Relaxed structures from a DFT study of these cases:
- N on O's site with added H near the interface of amorphous Al2O3 on bixbyite In2O3(001)
- N on O's site near the interface of amorphous Al2O3 on bixbyite In2O3(001)

They can include metastable forms and reference structures, such as a clean host or a free molecule. Learned potentials proposed many of the starting structures, and made any amorphous part.

A periodic cell (Al44HIn48NO137, charge +5, net moment 1 μB), relaxed in HSE06:
231
Lattice="10.1571 0 0 0 10.1571 0 0 0 26.5713" pbc="T T T"
O 9.642 3.223 0.017
O 8.846 6.355 0.039
O 6.543 4.034 0.155
O 1.996 4.519 0.333
O 3.898 9.476 0.359
In 2.71 7.776 0.947
In 7.913 2.689 1.108
In 0.108 4.972 1.07
In 0.241 9.841 1.065
In 5.318 0.571 1.233
In 7.63 7.762 1.156
In 2.737 2.782 1.252
In 5.368 5.41 1.278
O 9.332 1.236 2.086
O 6.333 9.102 2.127
O 1.217 6.428 2.151
O 4.226 4.035 2.286
O 4.022 6.783 2.336
O 1.734 9.155 2.401
O 8.79 4.127 2.475
O 6.811 6.341 2.528
O 9.091 8.669 2.481
O 3.695 1.325 2.551
O 6.531 1.731 2.62
O 1.439 3.602 2.744
In 7.84 0.119 3.288
In 2.671 5.246 3.283
In 9.986 2.66 3.627
In 0.492 7.755 3.608
In 5.533 7.774 3.613
In 4.948 2.644 3.74
In 2.682 0.122 3.938
In 7.839 5.228 3.999
O 4.023 8.707 4.741
O 8.752 1.251 4.843
O 1.328 1.639 4.782
O 6.468 3.693 4.779
O 9.134 6.798 4.79
O 6.806 9.204 4.845
O 1.75 6.317 4.882
O 3.695 4.128 4.984
O 6.356 6.477 5.198
O 1.263 9.078 5.183
O 4.094 1.33 5.277
O 9.206 4.013 5.251
In 0.147 0.45 6.143
In 2.61 2.682 6.071
In 7.771 2.668 6.131
In 5.288 4.957 6.094
In 2.673 7.751 6.138
In 7.784 7.783 6.14
In 5.227 9.942 6.143
In 0.155 5.576 6.157
O 6.348 1.336 7.148
O 1.276 4.047 7.16
O 4.091 6.312 7.192
O 9.214 9.088 7.169
O 1.721 1.284 7.549
O 6.69 4.115 7.512
O 8.736 6.333 7.541
O 3.636 9.12 7.502
O 9.086 1.696 7.575
O 1.333 6.846 7.642
O 6.417 8.722 7.582
O 3.842 3.451 7.908
In 7.769 0.114 8.292
In 2.598 5.295 8.379
H 3.394 2.804 8.476
In 0.424 2.699 8.63
In 4.897 7.711 8.639
In 5.702 2.643 8.722
In 9.93 7.741 8.731
In 2.648 0.073 9.005
In 7.752 5.215 9.015
O 4.017 1.662 9.837
O 9.066 3.623 9.821
O 6.411 6.764 9.801
O 6.861 1.229 9.897
O 1.645 4.144 9.914
O 8.675 9.161 9.893
O 3.638 6.295 9.954
O 1.304 8.728 10.008
O 1.182 1.346 10.245
O 4.12 9.055 10.194
O 6.368 4.007 10.278
O 9.18 6.409 10.341
In 5.306 0.379 11.092
In 2.606 2.681 11.1
In 10.142 10.055 11.145
In 0.062 4.816 11.238
In 5.265 5.549 11.208
In 7.706 7.728 11.236
In 2.754 7.76 11.215
In 7.739 2.682 11.273
O 4.106 3.877 12.062
O 6.324 9.066 12.201
N 3.168 0.558 12.375
O 9.096 1.325 12.392
O 1.238 6.405 12.373
O 6.263 1.707 12.558
O 1.32 3.549 12.639
O 8.722 4.063 12.611
O 6.747 6.312 12.592
O 9.21 8.787 12.586
O 2.314 9.688 12.578
O 3.987 6.802 12.671
In 2.739 5.126 13.146
In 7.613 0.092 13.439
O 3.233 1.272 13.482
In 0.111 7.495 13.738
In 4.903 2.747 13.797
In 9.989 2.654 13.895
In 5.479 7.693 13.958
In 7.771 5.198 14.124
O 3.682 4.229 14.686
In 2.365 9.876 14.846
O 8.763 6.844 14.877
O 6.98 8.917 14.885
O 6.55 3.631 15.007
O 4.221 8.994 15.077
O 0.818 1.137 15.223
O 8.44 1.212 15.208
O 5.597 1.319 15.223
O 1.378 8.103 15.194
O 9.3 4.052 15.275
O 6.102 6.201 15.326
Al 7.044 2.098 15.78
Al 7.902 7.941 15.988
Al 4.764 0.112 16.163
Al 9.67 0.467 16.306
O 1.53 3.701 16.331
Al 3.087 4.573 16.28
Al 6.013 4.786 16.316
O 3.169 0.911 16.48
O 2.881 6.185 16.735
Al 1.526 7.21 16.736
Al 10.078 4.6 16.752
O 9.18 9 16.788
Al 1.808 1.97 16.907
O 4.595 3.978 17.104
O 0.056 6.327 17.138
O 7.457 4.822 17.337
O 7.177 2.152 17.496
O 7.218 7.555 17.562
O 5.726 9.955 17.571
O 0.433 1.098 17.698
O 1.329 8.361 18.077
O 9.729 3.813 18.339
Al 9.694 8.078 18.391
O 2.379 2.796 18.49
Al 7.95 3.394 18.592
Al 7.477 6.077 18.637
Al 5.977 8.432 18.593
Al 6.464 0.977 18.738
Al 4.083 3.261 18.652
O 4.186 8.163 18.817
Al 2.56 8.63 19.319
Al 0.684 0.646 19.425
O 4.913 1.852 19.398
Al 1.006 3.537 19.454
O 6 6.697 19.463
O 4.182 4.709 19.646
O 8.843 6.907 19.552
O 9.653 9.473 19.638
O 7.207 4.539 19.716
Al 4.078 6.552 19.681
O 6.857 9.613 19.687
O 2.382 0.168 19.791
O 7.587 1.969 19.819
O 0.258 2.138 20.278
O 2.424 7.149 20.266
O 1.771 4.671 20.472
Al 3.944 0.966 20.823
Al 8.267 9.656 20.797
Al 6.091 5.445 20.883
Al 6.467 2.59 21.078
Al 3.628 4.152 21.362
O 4.585 6.426 21.413
Al 8.671 6.734 21.384
O 3.116 2.41 21.542
Al 9.33 2.308 21.715
O 5.443 3.944 21.675
Al 1.751 6.088 21.661
O 5.593 1.198 21.763
O 3.759 9.524 21.836
O 7.908 8.298 21.881
O 9.107 0.545 22.017
O 7.403 5.72 21.995
O 7.796 2.997 22.147
O 10.152 6.115 22.082
Al 4.034 7.788 22.395
O 0.193 3.414 22.627
O 2.642 4.67 22.748
Al 1.882 2.887 22.893
O 2.413 7.346 22.864
O 1.453 0.997 22.954
Al 2.911 0.058 23.232
Al 7.065 4.214 23.276
Al 10.15 0.078 23.438
Al 5.742 1.161 23.537
Al 10.022 4.981 23.513
Al 6.973 8.264 23.464
O 5.255 7.774 23.668
O 0.12 8.579 23.968
O 6.937 10.017 24.013
O 4.103 0.966 24.14
O 6.185 2.736 24.17
O 8.511 4.659 24.302
O 6.169 5.369 24.258
O 8 7.353 24.515
O 0.926 5.888 24.628
Al 1.782 7.704 24.561
O 1.734 3.17 24.66
O 2.525 9.355 24.656
O 9.506 1.084 24.787
Al 4.886 6.362 24.98
Al 2.401 4.898 25.238
Al 7.961 0.362 25.408
O 4.176 4.612 25.443
Al 7.528 5.791 25.375
Al 9.492 7.788 25.444
O 3.172 6.813 25.476
Al 0.515 2.262 25.596
Al 5.319 3.272 25.624
Al 3.247 0.476 25.777
O 0.921 8.094 26.337
O 8.652 9.17 26.34
O 6.079 6.735 26.358
O 1.622 1.168 26.545
O 6.957 1.198 26.513
O 4.258 2.011 26.46

A periodic cell (Al44HIn48NO137, charge +4), relaxed in HSE06:
231
Lattice="10.1571 0 0 0 10.1571 0 0 0 26.5713" pbc="T T T"
O 9.629 3.215 0.019
O 8.843 6.348 0.037
O 6.526 4.017 0.164
O 1.988 4.504 0.321
O 3.892 9.467 0.359
In 2.702 7.767 0.954
In 7.902 2.678 1.117
In 0.106 4.954 1.085
In 0.235 9.835 1.073
In 5.309 0.56 1.241
In 7.629 7.751 1.163
In 2.73 2.776 1.256
In 5.367 5.402 1.288
O 9.322 1.228 2.087
O 1.214 6.423 2.148
O 6.328 9.09 2.127
O 4.217 4.026 2.286
O 4.019 6.772 2.336
O 1.729 9.148 2.401
O 8.774 4.119 2.48
O 6.808 6.333 2.534
O 9.087 8.66 2.482
O 3.684 1.318 2.55
O 6.519 1.72 2.624
O 1.416 3.608 2.728
In 7.832 0.108 3.298
In 2.666 5.236 3.296
In 9.976 2.654 3.639
In 0.485 7.743 3.619
In 5.53 7.763 3.627
In 4.937 2.636 3.751
In 2.674 0.114 3.95
In 7.826 5.217 4.018
O 4.013 8.696 4.736
O 8.744 1.246 4.843
O 1.323 1.637 4.769
O 6.456 3.681 4.788
O 9.123 6.79 4.796
O 6.797 9.188 4.846
O 1.738 6.31 4.88
O 3.685 4.117 4.981
O 6.346 6.46 5.208
O 1.253 9.068 5.181
O 4.089 1.319 5.275
O 9.197 4.005 5.255
In 2.603 2.673 6.09
In 7.76 2.656 6.149
In 5.273 4.94 6.122
In 2.667 7.736 6.149
In 0.136 0.442 6.152
In 0.144 5.569 6.176
In 7.775 7.774 6.162
In 5.22 9.932 6.158
O 6.343 1.32 7.154
O 1.262 4.042 7.167
O 4.079 6.308 7.198
O 9.2 9.082 7.176
O 1.701 1.263 7.503
O 6.687 4.099 7.52
O 8.726 6.325 7.549
O 3.629 9.113 7.484
O 9.066 1.688 7.58
O 1.322 6.829 7.64
O 6.41 8.712 7.588
O 3.833 3.471 7.883
In 7.756 0.106 8.336
In 2.59 5.285 8.415
H 3.448 2.826 8.51
In 0.413 2.692 8.632
In 5.696 2.62 8.741
In 4.886 7.709 8.656
In 9.931 7.741 8.748
In 2.641 0.081 8.982
In 7.747 5.206 9.033
O 3.989 1.674 9.739
O 9.059 3.622 9.823
O 6.409 6.759 9.807
O 6.816 1.203 9.937
O 1.65 4.113 9.936
O 8.694 9.161 9.911
O 3.628 6.311 9.967
O 1.314 8.711 9.979
O 1.123 1.33 10.156
O 4.122 9.063 10.166
O 6.368 4 10.279
O 9.177 6.404 10.346
In 2.571 2.593 11.148
In 5.205 0.401 11.189
In 0.069 4.814 11.242
In 5.257 5.54 11.214
In 7.702 7.742 11.239
In 2.77 7.819 11.242
In 0.051 10.043 11.184
In 7.741 2.663 11.278
O 4.107 3.881 12.053
O 6.32 9.068 12.213
N 3.184 0.762 12.262
O 9.125 1.325 12.398
O 1.247 6.426 12.371
O 2.264 9.821 12.453
O 6.305 1.728 12.601
O 8.723 4.059 12.611
O 6.75 6.311 12.595
O 9.208 8.785 12.592
O 1.303 3.583 12.659
O 3.996 6.824 12.674
In 2.75 5.128 13.119
In 7.623 0.103 13.432
O 3.284 1.343 13.547
In 0.132 7.513 13.741
In 4.887 2.738 13.815
In 10.001 2.657 13.901
In 5.497 7.709 13.948
In 7.788 5.2 14.112
O 3.728 4.309 14.688
In 2.426 9.934 14.71
O 8.795 6.833 14.881
O 7.006 8.923 14.883
O 6.562 3.648 15.015
O 4.238 8.98 15.088
O 0.847 1.161 15.229
O 8.466 1.217 15.213
O 1.397 8.178 15.179
O 5.628 1.324 15.254
O 9.31 4.055 15.291
O 6.162 6.247 15.355
Al 7.071 2.111 15.776
Al 7.898 7.919 15.978
Al 4.768 0.115 16.16
Al 9.701 0.452 16.288
O 1.555 3.729 16.337
Al 3.102 4.616 16.272
Al 6.029 4.804 16.307
O 3.184 0.916 16.469
Al 10.103 4.624 16.749
Al 1.546 7.268 16.71
O 2.887 6.222 16.751
O 9.189 8.991 16.778
Al 1.818 1.966 16.867
O 4.605 4.011 17.107
O 0.081 6.36 17.141
O 7.464 4.828 17.349
O 7.192 2.159 17.5
O 7.242 7.565 17.58
O 5.724 9.956 17.581
O 0.444 1.101 17.688
O 1.337 8.385 18.078
O 9.742 3.833 18.34
Al 9.7 8.06 18.367
O 2.391 2.787 18.482
Al 4.091 3.266 18.636
Al 7.964 3.399 18.584
Al 7.479 6.077 18.642
Al 5.984 8.437 18.593
Al 6.482 0.978 18.729
O 4.195 8.165 18.832
Al 2.566 8.631 19.317
Al 0.694 0.638 19.403
O 4.938 1.874 19.407
Al 1.02 3.526 19.439
O 6.002 6.691 19.465
O 4.186 4.707 19.649
O 8.851 6.893 19.555
O 9.661 9.463 19.631
O 7.197 4.52 19.723
Al 4.078 6.55 19.677
O 6.861 9.615 19.692
O 2.395 0.169 19.795
O 7.612 1.962 19.824
O 0.267 2.128 20.265
O 2.421 7.146 20.262
O 1.778 4.66 20.47
Al 3.944 0.965 20.816
Al 8.277 9.65 20.787
Al 6.083 5.439 20.881
Al 6.458 2.594 21.055
Al 3.618 4.145 21.357
O 4.583 6.428 21.412
Al 8.671 6.727 21.38
O 3.112 2.402 21.544
Al 9.312 2.303 21.682
O 5.435 3.943 21.683
Al 1.75 6.083 21.654
O 5.59 1.2 21.758
O 3.762 9.521 21.839
O 7.913 8.294 21.878
O 9.106 0.543 22.011
O 7.399 5.718 21.993
O 7.782 2.99 22.142
O 10.151 6.107 22.078
Al 4.031 7.786 22.395
O 0.179 3.404 22.607
O 2.633 4.664 22.746
Al 1.867 2.879 22.882
O 2.41 7.34 22.861
O 1.451 0.991 22.956
Al 2.912 0.057 23.23
Al 7.057 4.205 23.271
Al 10.143 0.079 23.434
Al 5.742 1.159 23.529
Al 10.02 4.969 23.505
Al 6.973 8.259 23.458
O 5.255 7.767 23.668
O 0.117 8.58 23.968
O 6.934 10.012 24.01
O 4.104 0.962 24.14
O 6.184 2.729 24.175
O 8.508 4.653 24.296
O 6.169 5.363 24.258
O 7.999 7.35 24.513
O 1.711 3.168 24.648
O 0.92 5.884 24.621
Al 1.78 7.699 24.559
O 2.528 9.348 24.652
O 9.497 1.079 24.787
Al 4.882 6.35 24.98
Al 2.392 4.89 25.228
Al 7.954 0.355 25.41
O 4.168 4.599 25.425
Al 7.529 5.789 25.369
Al 9.491 7.784 25.444
O 3.169 6.804 25.473
Al 0.504 2.257 25.596
Al 5.31 3.26 25.626
Al 3.243 0.469 25.777
O 0.92 8.089 26.333
O 8.649 9.162 26.341
O 6.076 6.721 26.358
O 1.615 1.162 26.539
O 6.949 1.186 26.515
O 4.248 2.002 26.461

A periodic cell (Al44In48NO137, charge +5), relaxed in r2SCAN:
230
Lattice="10.1571 0 0 0 10.1571 0 0 0 26.5713" pbc="T T T"
O 8.833 6.339 0.035
O 6.606 4.095 0.072
O 2.007 4.548 0.324
O 3.901 9.455 0.328
In 2.694 7.77 0.946
In 7.915 2.701 1.106
In 0.109 4.968 1.084
In 0.234 9.836 1.055
In 5.309 0.563 1.228
In 2.728 2.781 1.222
In 5.346 5.419 1.243
In 7.617 7.755 1.156
O 9.332 1.241 2.075
O 1.217 6.441 2.142
O 6.319 9.099 2.129
O 4.234 4.016 2.222
O 4.012 6.781 2.33
O 1.733 9.163 2.397
O 3.682 1.324 2.524
O 8.77 4.129 2.478
O 6.793 6.329 2.521
O 9.085 8.665 2.468
O 6.529 1.743 2.6
O 1.407 3.615 2.693
In 7.835 0.12 3.283
In 2.67 5.24 3.278
In 9.992 2.666 3.643
In 5.521 7.747 3.628
In 0.486 7.76 3.613
In 4.933 2.656 3.72
In 2.671 0.146 3.94
In 7.799 5.214 4.016
O 4.014 8.717 4.734
O 8.749 1.248 4.845
O 1.35 1.681 4.816
O 6.442 3.672 4.796
O 9.119 6.798 4.782
O 6.808 9.188 4.838
O 3.66 4.132 4.893
O 1.74 6.334 4.88
O 9.204 4.015 5.247
O 6.328 6.434 5.227
O 1.257 9.094 5.184
O 4.1 1.328 5.257
In 0.155 0.468 6.146
In 7.77 2.675 6.14
In 0.158 5.579 6.148
In 2.671 7.775 6.144
In 7.769 7.763 6.138
In 5.23 9.946 6.125
In 2.686 2.688 6.151
In 5.222 4.886 6.158
O 6.325 1.339 7.139
O 1.26 4.046 7.151
O 4.103 6.416 7.152
O 9.216 9.093 7.167
O 6.779 4.1 7.521
O 8.751 6.346 7.546
O 3.645 9.174 7.517
O 1.699 1.276 7.58
O 9.09 1.702 7.588
O 6.428 8.726 7.584
O 3.988 3.63 7.672
O 1.363 6.846 7.667
In 7.758 0.136 8.262
In 2.679 5.241 8.298
In 0.437 2.719 8.618
In 4.903 7.734 8.627
In 5.574 2.686 8.658
In 9.943 7.752 8.709
In 2.673 0.121 9.022
In 7.754 5.218 9.003
O 9.081 3.634 9.825
O 6.423 6.792 9.822
O 6.859 1.268 9.861
O 4.044 1.666 9.924
O 1.641 4.213 9.897
O 3.663 6.259 9.933
O 8.646 9.172 9.891
O 1.293 8.762 10.038
O 4.114 9.053 10.229
O 1.236 1.377 10.325
O 6.334 4.024 10.276
O 9.181 6.433 10.353
In 5.366 0.379 11.047
In 2.655 2.801 11.019
In 2.731 7.695 11.141
In 10.095 10.092 11.094
In 7.718 2.704 11.225
In 0.073 4.84 11.219
In 5.272 5.575 11.206
In 7.725 7.732 11.245
O 4.107 3.925 12.123
O 6.334 9.071 12.208
O 9.076 1.345 12.35
O 1.228 6.43 12.356
N 3.203 0.421 12.547
O 6.249 1.731 12.572
O 8.746 4.061 12.587
O 9.242 8.825 12.616
O 1.371 3.556 12.656
O 6.73 6.313 12.653
O 3.982 6.836 12.669
O 2.437 9.582 12.737
In 2.714 5.184 13.198
In 7.621 0.12 13.436
O 3.222 1.216 13.513
In 10.006 2.634 13.838
In 4.929 2.863 13.796
In 0.145 7.528 13.774
In 5.487 7.716 13.936
In 7.838 5.188 14.097
O 3.748 4.422 14.763
O 8.759 6.85 14.837
O 6.938 8.976 14.894
O 6.534 3.756 15.012
O 4.229 9.047 15.048
O 0.811 1.05 15.14
In 2.294 9.727 15.086
O 8.419 1.29 15.158
O 5.564 1.434 15.238
O 1.562 7.806 15.224
O 9.283 3.979 15.265
O 6.208 6.429 15.54
Al 7.047 2.195 15.763
Al 7.821 7.892 15.944
Al 4.805 0.148 16.139
Al 9.632 0.502 16.243
O 1.555 3.685 16.285
Al 3.108 4.593 16.382
Al 6.041 4.889 16.363
O 3.173 0.895 16.527
O 9.22 9.008 16.59
Al 10.057 4.533 16.737
Al 1.827 1.984 16.941
Al 1.508 7.096 16.885
O 4.654 3.974 17.122
O 0.02 6.236 17.098
O 2.898 6.104 17.168
O 7.525 4.835 17.329
O 7.178 2.15 17.481
O 5.783 9.914 17.516
O 0.41 1.121 17.646
O 7.519 7.67 17.696
O 1.209 8.363 18.08
O 9.736 3.766 18.335
Al 9.477 8.125 18.319
O 2.39 2.825 18.479
Al 7.962 3.355 18.6
Al 5.961 8.415 18.602
Al 6.451 0.951 18.722
Al 4.111 3.243 18.655
Al 7.552 6.05 18.662
O 4.142 8.213 18.805
O 5.952 6.637 19.26
Al 2.486 8.632 19.306
Al 0.601 0.638 19.391
O 4.891 1.798 19.355
Al 1.006 3.531 19.469
Al 3.991 6.523 19.547
O 8.88 6.86 19.607
O 9.495 9.53 19.55
O 7.179 4.495 19.699
O 4.19 4.676 19.66
O 6.752 9.6 19.729
O 2.294 0.167 19.765
O 7.574 1.925 19.808
O 2.364 7.126 20.214
O 0.239 2.133 20.271
O 1.776 4.654 20.489
Al 3.946 0.949 20.807
Al 6.038 5.443 20.818
Al 8.19 9.686 20.809
Al 6.483 2.595 21.076
O 4.596 6.495 21.288
Al 3.619 4.129 21.365
Al 8.665 6.739 21.413
O 3.113 2.392 21.525
Al 1.731 6.09 21.649
O 5.599 1.201 21.746
Al 9.349 2.304 21.739
O 5.441 3.946 21.675
O 3.738 9.527 21.791
O 7.354 5.731 21.94
O 7.889 8.306 21.883
O 9.094 0.542 22.012
O 7.814 3.016 22.122
O 10.139 6.098 22.098
Al 4.035 7.791 22.338
O 0.212 3.409 22.641
O 2.668 4.665 22.761
O 2.412 7.346 22.827
O 1.438 0.988 22.937
Al 1.898 2.872 22.91
Al 2.894 0.042 23.206
Al 7.034 4.234 23.233
Al 10.139 0.06 23.432
Al 5.734 1.157 23.526
Al 10.006 4.969 23.527
Al 6.96 8.254 23.469
O 5.233 7.782 23.634
O 0.101 8.556 23.947
O 6.927 10.014 24.006
O 4.087 0.959 24.105
O 6.174 2.742 24.136
O 6.139 5.386 24.219
O 8.48 4.645 24.276
O 7.982 7.316 24.503
Al 1.768 7.694 24.541
O 0.92 5.878 24.62
O 2.509 9.345 24.634
O 1.758 3.154 24.67
O 9.5 1.08 24.774
Al 4.875 6.386 24.959
Al 2.413 4.904 25.227
Al 7.95 0.367 25.404
Al 7.496 5.734 25.401
O 3.16 6.805 25.437
Al 9.469 7.763 25.437
O 4.194 4.612 25.467
Al 0.514 2.252 25.587
Al 5.339 3.263 25.615
Al 3.244 0.465 25.756
O 6.059 6.758 26.336
O 0.907 8.084 26.317
O 8.632 9.162 26.321
O 4.265 2.002 26.431
O 1.623 1.153 26.525
O 6.941 1.23 26.485
O 9.646 3.23 26.566

A periodic cell (Al44In48NO137, charge +4, net moment 1 μB), relaxed in r2SCAN:
230
Lattice="10.1571 0 0 0 10.1571 0 0 0 26.5713" pbc="T T T"
O 9.642 3.22 0.009
O 8.838 6.335 0.045
O 6.594 4.076 0.093
O 1.998 4.535 0.322
O 3.904 9.451 0.337
In 2.699 7.763 0.959
In 7.913 2.691 1.121
In 0.11 4.957 1.102
In 0.238 9.834 1.068
In 5.309 0.557 1.242
In 2.728 2.779 1.233
In 7.623 7.75 1.169
In 5.36 5.413 1.266
O 9.332 1.235 2.084
O 1.222 6.439 2.146
O 6.323 9.092 2.137
O 4.233 4.01 2.226
O 4.019 6.775 2.339
O 1.738 9.159 2.403
O 3.681 1.321 2.531
O 8.765 4.123 2.489
O 6.803 6.326 2.536
O 9.091 8.661 2.476
O 6.528 1.735 2.611
O 1.399 3.619 2.694
In 7.838 0.113 3.299
In 2.673 5.236 3.291
In 5.528 7.743 3.647
In 0.49 7.753 3.627
In 4.933 2.653 3.735
In 9.992 2.663 3.658
In 2.675 0.141 3.955
In 7.802 5.21 4.04
O 4.015 8.712 4.738
O 8.75 1.247 4.849
O 1.354 1.678 4.81
O 6.444 3.668 4.804
O 9.12 6.795 4.794
O 6.81 9.18 4.847
O 3.662 4.127 4.892
O 1.739 6.33 4.881
O 6.329 6.428 5.24
O 1.258 9.088 5.188
O 4.105 1.323 5.262
O 9.209 4.012 5.258
In 5.234 9.943 6.144
In 0.156 0.465 6.158
In 2.687 2.687 6.163
In 7.771 2.67 6.159
In 5.22 4.88 6.18
In 0.162 5.577 6.171
In 2.673 7.763 6.157
In 7.771 7.76 6.164
O 6.333 1.333 7.147
O 1.266 4.042 7.162
O 4.098 6.412 7.164
O 9.215 9.09 7.175
O 1.704 1.268 7.549
O 6.787 4.096 7.527
O 3.645 9.169 7.508
O 9.091 1.698 7.591
O 8.751 6.342 7.555
O 6.428 8.726 7.597
O 4.001 3.642 7.662
O 1.358 6.83 7.662
In 7.764 0.134 8.3
In 2.68 5.234 8.341
In 0.441 2.711 8.629
In 4.894 7.733 8.644
In 5.574 2.68 8.673
In 9.951 7.751 8.728
In 2.665 0.116 9.009
In 7.76 5.211 9.021
O 9.081 3.627 9.834
O 6.42 6.783 9.808
O 6.842 1.256 9.883
O 4.035 1.663 9.861
O 1.659 4.177 9.919
O 8.677 9.181 9.911
O 3.648 6.291 9.955
O 1.306 8.745 10.006
O 4.117 9.061 10.217
O 1.185 1.371 10.25
O 6.345 4.017 10.277
O 9.186 6.425 10.356
In 5.312 0.397 11.087
In 2.633 2.708 11.061
In 7.728 2.689 11.241
In 0.075 4.825 11.231
In 5.267 5.562 11.204
In 7.714 7.744 11.232
In 2.743 7.758 11.202
In 0.006 10.068 11.155
O 4.113 3.89 12.085
O 6.313 9.07 12.213
N 3.123 0.606 12.384
O 9.101 1.338 12.385
O 1.236 6.421 12.361
O 6.272 1.719 12.576
O 8.726 4.065 12.609
O 6.747 6.326 12.612
O 9.208 8.805 12.614
O 2.252 9.716 12.591
O 1.338 3.555 12.651
O 3.982 6.82 12.68
In 2.733 5.142 13.155
In 7.618 0.106 13.432
O 3.234 1.281 13.528
In 0.121 7.501 13.746
In 4.896 2.771 13.796
In 9.992 2.658 13.878
In 5.487 7.709 13.94
In 7.785 5.202 14.113
O 3.718 4.311 14.719
In 2.359 9.852 14.848
O 8.774 6.841 14.893
O 6.972 8.943 14.898
O 6.549 3.657 15.007
O 4.223 8.983 15.09
O 0.827 1.134 15.23
O 8.443 1.233 15.199
O 5.587 1.339 15.233
O 1.45 8.02 15.199
O 9.297 4.045 15.284
O 6.136 6.261 15.38
Al 7.043 2.115 15.768
Al 7.881 7.934 15.978
Al 4.767 0.113 16.16
Al 9.661 0.476 16.298
O 1.54 3.714 16.324
Al 3.102 4.588 16.32
Al 6.023 4.806 16.319
O 3.17 0.901 16.498
Al 10.079 4.601 16.753
Al 1.554 7.195 16.78
O 9.189 9.001 16.754
Al 1.805 1.967 16.895
O 2.912 6.165 16.926
O 4.621 3.963 17.11
O 0.065 6.325 17.155
O 7.479 4.82 17.334
O 7.182 2.145 17.488
O 7.277 7.573 17.594
O 5.743 9.938 17.557
O 0.417 1.111 17.697
O 1.313 8.385 18.076
O 9.733 3.808 18.342
Al 9.666 8.07 18.371
O 2.381 2.794 18.483
Al 4.091 3.243 18.647
Al 7.96 3.374 18.587
Al 7.487 6.062 18.639
Al 5.974 8.42 18.592
Al 6.471 0.959 18.727
O 4.179 8.178 18.824
Al 2.548 8.638 19.32
Al 0.665 0.64 19.419
O 4.921 1.834 19.387
O 5.98 6.666 19.419
Al 1.01 3.531 19.454
O 4.179 4.687 19.649
Al 4.044 6.533 19.636
O 8.85 6.881 19.562
O 9.623 9.471 19.625
O 7.18 4.498 19.71
O 6.832 9.597 19.699
O 2.368 0.175 19.789
O 7.603 1.937 19.813
O 2.395 7.139 20.242
O 0.26 2.133 20.28
O 1.769 4.662 20.48
Al 3.95 0.955 20.815
Al 8.247 9.661 20.802
Al 6.069 5.438 20.865
Al 6.476 2.59 21.061
Al 3.627 4.142 21.368
O 4.571 6.43 21.38
Al 8.668 6.731 21.389
O 3.119 2.4 21.537
Al 9.336 2.304 21.719
O 5.442 3.937 21.681
Al 1.74 6.086 21.657
O 5.604 1.193 21.751
O 3.758 9.515 21.816
O 7.903 8.295 21.883
O 9.099 0.542 22.018
O 7.388 5.717 21.972
O 7.801 3.002 22.131
O 10.143 6.104 22.084
Al 4.034 7.782 22.38
O 0.2 3.407 22.632
O 2.65 4.665 22.757
O 2.405 7.347 22.847
O 1.446 0.984 22.939
Al 1.888 2.873 22.9
Al 2.904 0.042 23.217
Al 7.048 4.211 23.259
Al 10.142 0.065 23.436
Al 5.745 1.149 23.528
Al 10.007 4.971 23.519
Al 6.974 8.246 23.473
O 5.247 7.774 23.657
O 0.104 8.563 23.958
O 6.938 10.006 24.011
O 4.099 0.954 24.116
O 6.183 2.728 24.154
O 6.156 5.372 24.234
O 8.495 4.632 24.294
O 7.993 7.312 24.513
O 0.917 5.88 24.619
Al 1.77 7.695 24.556
O 2.516 9.345 24.643
O 1.745 3.153 24.663
O 9.502 1.079 24.781
Al 4.881 6.36 24.971
Al 2.407 4.898 25.229
Al 7.956 0.36 25.413
O 4.184 4.599 25.449
Al 7.507 5.735 25.404
O 3.165 6.8 25.447
Al 9.477 7.761 25.447
Al 0.512 2.253 25.595
Al 5.332 3.26 25.621
Al 3.25 0.464 25.766
O 6.065 6.743 26.348
O 0.914 8.08 26.323
O 8.639 9.156 26.331
O 4.264 1.996 26.44
O 1.624 1.153 26.529
O 6.945 1.213 26.499
